Simulation summary

Q: What does HISS give for CsGaBiH (space group P3m1)?
A: The electron band mass is 0.04 m_0.

Q: What does HSE06 give for a neutral Bi vacancy in Ba2BiTaO6 (space group R-3) (40-atom cell, from the pure elements) (remark: doubtful: it includes the strain energy of another functional's geometry)?
A: The formation enthalpy is 5.80 eV.

Q: What does r2SCAN+SOC give for the neutral V_Pt defect (9-fold site) in CaPt3P (space group Pm) (calculated in a cell of 30 atoms)?
A: The D(E) averaged from about 0.4 eV below to about 0.4 eV above EF is 0.426 states/eV per atom.

Q: What does r2SCAN give for La2AsSb (space group P6_3/mmc)?
A: The lattice constant a is 4.485 Å and the lattice constant c is 15.16 Å.

Task: estimate the HSE06 result for the Hg_Na defect in KNa2VO4 (space group I-42m) (site fraction 1/8).
Answer: calculated largest eigenvalue gap in the neighborhood of the Fermi level 2.096 eV, calculated HOMO-LUMO gap 1.120 eV, cell spin magnetic moment 1 μ_B and highest spin moment of any atom 0.282 μ_B

Task: estimate the r2SCAN result for Cd2Hg3Zn2Te7 (space group P1).
Answer: lattice constant a 4.540 Å, b lattice parameter 10.20 Å and lattice constant c 11.14 Å

Q: What does GAM give for Ag2CuSnSe4 (space group I-4) (remark: doubtful: it includes the strain energy of another functional's geometry)?
A: The ΔHf is -0.11 eV/atom.

Task: estimate the PBEsol result for the In_Sn defect in SnGe11 (space group R3) (site fraction 1/4).
Answer: D(E) averaged from about 0.4 eV below to about 0.4 eV above EF 0.104 states/eV per atom

Task: estimate the r2SCAN0 result for ZnAlGaSe2S2 (space group P222).
Answer: calculated band gap 3.75 eV

Task: estimate the PBEsol result for the (100) surface of AgCu7 (space group I4/mmm) (3.7 Å film).
Answer: surface formation energy 1.65 J/m^2

Task: estimate the HSE06+SOC result for the N_O defect in Fr2VOF5 (space group I4mm) (site fraction 1/4) (remark: doubtful).
Answer: calculated largest eigenvalue gap in the neighborhood of the Fermi level 2.098 eV

As measured, bulk GeBiSbTe4 (trigonal, R-3m) has a band gap of 0.2 eV.
Q: What does HSE06@PBE give for a sheet of GeBiSbTe4 (space group C2/m) (1 layer)?
A: The calculated band gap is 1.21 eV.